Calculations on a sheet of Mo1 S3 Se1 W1 (-2% uniaxial strain in its plane, at right angles to a shortest lattice vector) with r2SCAN yield an electron effective mass m* of 0.42 m_e.